Computed values

Sr2CdAsSb in Cmc2_1, orthorhombic by r²SCAN => calculated band gap 0.80 eV